DFT results

In1 Pt4 Tb1 (#216); r²SCAN; elastic constant (C11): 234 GPa; elastic constant (C12): 152 GPa; elastic constant (C44): 76.8 GPa
VPd6Te (P4/mmm); r²SCAN; elastic constant (C11): 218 GPa; elastic constant (C12): 136 GPa; elastic constant (C13): 128 GPa; elastic constant (C33): 203 GPa; elastic constant (C44): 39.2 GPa; elastic constant (C66): 71.8 GPa
Ho1 Tl3 (#221); r²SCAN; elastic constant (C11): 72.7 GPa; elastic constant (C12): 47.5 GPa; elastic constant (C44): 21.3 GPa
Y3Zn9Si2 (Immm); r²SCAN; elastic constant (C44): 66.2 GPa; elastic constant (C55): 61.3 GPa; elastic constant (C66): 68.1 GPa